monoclinic HfTaNb$_2$O$_8$ (No. 12); PET-OMat-S (machine-learned potential); lowest zone-centre optic mode frequency (negative when imaginary) -213.0 1/cm
hexagonal CaPdO$_3$ (No. 186); HLE17; calculated minimum direct energy gap 2.050 eV
hexagonal TiMoCo$_6$ (No. 187), under 16 GPa pressure; PET-OMat-S (machine-learned potential); mean atomic volume 10.7 Å³ per atom
orthorhombic SrZrO$_3$ (strontium zirconium oxide) (No. 62); HSE06 hybrid DFT; cell parameter a 5.826 Å; unit-cell edge length b 8.191 Å; unit cell dimension c 5.779 Å; density 5.463 g/cm³; average distance from each atom to its closest neighbor 2.179 Å; min. Sr–1NN distance 2.519 Å; vs lab value: a = 4.088 Å (on the paper's own axes), density 5.48 g/cm³